DFT results

Rb2CaSe2O8 (space group R-3m, #166) (-2.25% biaxial strain in the (0001) plane, other dimensions held) was studied in hybrid DFT (HSE06), where its mean distance to the nearest neighbour equals 1.861 Å, its shortest distance from Ca to its first shell of neighbours equals 2.500 Å and its longest distance from Ca to its first shell of neighbours equals 2.500 Å.

CsCuAs (space group C2/m) (-1% biaxial strain in the (100) plane) was studied in DFT (r2SCAN) (remark: doubtful: the k-mesh, or the interpolation on it, may be too coarse), where its mean distance to the nearest neighbour equals 2.717 Å, its shortest distance from Cu to its first shell of neighbours equals 2.309 Å and its longest distance from Cu to its first shell of neighbours equals 2.499 Å.

CrAu4 (space group I4/m) (spins 120° spiral) was studied in DFT (PBEsol), where its mean distance to the nearest neighbour equals 2.825 Å.

Au8Cd3 (space group C2/m) (on the lattice of Au8Ag3) was studied in DFT (r2SCAN), where its mean distance to the nearest neighbour equals 2.890 Å and its mean distance from the Cd site to its 12 nearest neighbours equals 2.913 Å.

YbPt3B2 (space group P6/mmm, #191) was studied in DFT (r2SCAN) (remark: doubtful: two programs disagree under PBEsol), where its mean distance to the nearest neighbour equals 2.404 Å, its lattice constant c equals 3.276 Å and its mean distance from the Pt site to its 4 nearest neighbours equals 2.261 Å.

BaMn2F6 (space group P-31m, #162) (spins up-up-down) was studied in DFT (PBEsol), where its mean distance to the nearest neighbour equals 2.164 Å.

Within DFT (r2SCAN), Y5AsSe4 (space group Immm, #71) (on the lattice of Sc5AsSe4) is found to have a mean distance to the nearest neighbour of 2.722 Å and a mean distance from the Y site to its 6 nearest neighbours of 2.733 Å.

InGa6Sb5As2 (space group R3m, #160) (+3% biaxial strain in the (0001) plane, other dimensions held) was studied in DFT (r2SCAN), where its mean distance to the nearest neighbour equals 2.623 Å, its shortest distance from In to its first shell of neighbours equals 2.697 Å and its longest distance from In to its first shell of neighbours equals 2.862 Å.

Within DFT (r2SCAN), AgCuZn4 (space group C2/m, #12) (-4.5% biaxial strain in the (100) plane, other dimensions held) is found to have a mean distance to the nearest neighbour of 2.534 Å, a shortest distance from Zn to its first shell of neighbours of 2.505 Å and a longest distance from Zn to its first shell of neighbours of 2.910 Å.

SrMgSn2Se4 (space group Cmmm) (+3% biaxial strain in the (100) plane, other dimensions held) was studied in DFT (r2SCAN), where its mean distance to the nearest neighbour equals 2.969 Å, its shortest distance from Sn to its first shell of neighbours equals 3.029 Å and its longest distance from Sn to its first shell of neighbours equals 3.070 Å.

MnFeZn4 (space group Immm, #71) (+1.12% shear strain between [100] and [001]) was studied in DFT (PBEsol), where its mean distance to the nearest neighbour equals 2.461 Å, its shortest distance from Zn to its first shell of neighbours equals 2.381 Å and its longest distance from Zn to its first shell of neighbours equals 2.734 Å.

scheelite-type CaMoO4 (+6.75% shear strain between [110] and [001]) was studied in hybrid DFT (HSE06), where its mean distance to the nearest neighbour equals 1.868 Å, its shortest distance from Mo to its first shell of neighbours equals 1.760 Å and its longest distance from Mo to its first shell of neighbours equals 1.770 Å.